Relaxed structures from a DFT study of BH adsorbed on Ir(100)

They can include metastable forms and reference structures, such as a clean host or a free molecule. Learned potentials proposed many of the starting structures, and made any amorphous part.

A slab (BHIr80), relaxed in rev-vdW-DF2 with the first 48 atoms held:
82
Lattice="10.9144 0 0 0 10.9144 0 0 0 22.5" pbc="T T F"
Ir 0 0 6
Ir 2.729 0 6
Ir 5.457 0 6
Ir 8.186 0 6
Ir 0 2.729 6
Ir 2.729 2.729 6
Ir 5.457 2.729 6
Ir 8.186 2.729 6
Ir 0 5.457 6
Ir 2.729 5.457 6
Ir 5.457 5.457 6
Ir 8.186 5.457 6
Ir 0 8.186 6
Ir 2.729 8.186 6
Ir 5.457 8.186 6
Ir 8.186 8.186 6
Ir 1.364 1.364 7.929
Ir 4.093 1.364 7.929
Ir 6.822 1.364 7.929
Ir 9.55 1.364 7.929
Ir 1.364 4.093 7.929
Ir 4.093 4.093 7.929
Ir 6.822 4.093 7.929
Ir 9.55 4.093 7.929
Ir 1.364 6.822 7.929
Ir 4.093 6.822 7.929
Ir 6.822 6.822 7.929
Ir 9.55 6.822 7.929
Ir 1.364 9.55 7.929
Ir 4.093 9.55 7.929
Ir 6.822 9.55 7.929
Ir 9.55 9.55 7.929
Ir 0 0 9.859
Ir 2.729 0 9.859
Ir 5.457 0 9.859
Ir 8.186 0 9.859
Ir 0 2.729 9.859
Ir 2.729 2.729 9.859
Ir 5.457 2.729 9.859
Ir 8.186 2.729 9.859
Ir 0 5.457 9.859
Ir 2.729 5.457 9.859
Ir 5.457 5.457 9.859
Ir 8.186 5.457 9.859
Ir 0 8.186 9.859
Ir 2.729 8.186 9.859
Ir 5.457 8.186 9.859
Ir 8.186 8.186 9.859
Ir 1.364 1.364 11.787
Ir 4.089 1.364 11.824
Ir 6.822 1.364 11.83
Ir 9.554 1.364 11.824
Ir 1.364 4.089 11.824
Ir 4.103 4.103 11.805
Ir 6.822 4.09 11.824
Ir 9.54 4.103 11.805
Ir 1.364 6.822 11.83
Ir 4.09 6.822 11.824
Ir 6.822 6.822 11.815
Ir 9.553 6.822 11.824
Ir 4.103 9.54 11.805
Ir 9.54 9.54 11.805
Ir 1.364 9.554 11.824
Ir 6.822 9.553 11.824
Ir 5.449 2.731 13.637
Ir 8.194 2.731 13.637
Ir 2.731 5.449 13.637
Ir 10.912 5.449 13.637
Ir 5.456 5.456 13.639
Ir 8.187 5.456 13.639
Ir 2.731 8.194 13.637
Ir 5.456 8.187 13.639
Ir 8.187 8.187 13.639
Ir 10.912 8.194 13.637
Ir 5.449 10.912 13.637
Ir 8.194 10.912 13.637
Ir 0.013 0.013 13.683
Ir 2.715 0.013 13.683
Ir 0.013 2.715 13.683
Ir 2.715 2.715 13.683
B 1.364 1.364 14.814
H 1.364 1.364 16.026
